DFT results

- monoclinic Cu2Ge(PO4)2(OH)2·4H2O (P2_1/c): r2SCAN rms displacement at 298 K (Cu, a) 0.085 Å, rms displacement at 298 K (Cu, b) 0.114 Å, rms displacement at 298 K (Cu, c) 0.086 Å, rms displacement at 298 K (Ge, a) 0.067 Å, rms displacement at 298 K (Ge, b) 0.091 Å, rms displacement at 298 K (Ge, c) 0.072 Å
- Ba3TlBr (P21/m): r2SCAN+rVV10 rms displacement at 298 K (Ba, a) 0.159 Å, rms displacement at 298 K (Ba, b) 0.148 Å, rms displacement at 298 K (Ba, c) 0.156 Å, rms displacement at 298 K (Tl, a) 0.153 Å, rms displacement at 298 K (Tl, b) 0.144 Å, rms displacement at 298 K (Tl, c) 0.170 Å
- MgVO3 (Cmcm): r2SCAN+U rms displacement at 298 K (Mg, a) 0.077 Å, rms displacement at 298 K (Mg, b) 0.085 Å, rms displacement at 298 K (Mg, c) 0.079 Å, rms displacement at 298 K (V, a) 0.071 Å, rms displacement at 298 K (V, b) 0.079 Å, rms displacement at 298 K (V, c) 0.069 Å
- FeTiTaO6 (P42nm): r2SCAN+U rms displacement at 298 K (O, c) 0.066 Å, rms displacement at 298 K (O, perpendicular to c) 0.074 Å
- tetragonal BiAlCrO6 (P4_2nm): r2SCAN rms displacement at 298 K (O, c) 0.065 Å, rms displacement at 298 K (O, perpendicular to c) 0.075 Å
- Rb4SnO4 (P-1): r2SCAN rms displacement at 298 K (O, a) 0.144 Å, rms displacement at 298 K (O, b) 0.146 Å, rms displacement at 298 K (O, c) 0.152 Å
- orthorhombic Cu2CdSiTe2Se2 (Fmm2): r2SCAN+rVV10 rms displacement at 298 K (Si, a) 0.102 Å, rms displacement at 298 K (Si, b) 0.098 Å, rms displacement at 298 K (Si, c) 0.099 Å, rms displacement at 298 K (Te, a) 0.115 Å, rms displacement at 298 K (Te, b) 0.103 Å, rms displacement at 298 K (Te, c) 0.109 Å
- tetragonal BiMgO2F (P4mm): r2SCAN+rVV10 rms displacement at 298 K (Bi, c) 0.088 Å, rms displacement at 298 K (Bi, perpendicular to c) 0.078 Å, rms displacement at 298 K (Mg, c) 0.095 Å, rms displacement at 298 K (Mg, perpendicular to c) 0.077 Å, rms displacement at 298 K (O, c) 0.111 Å, rms displacement at 298 K (O, perpendicular to c) 0.077 Å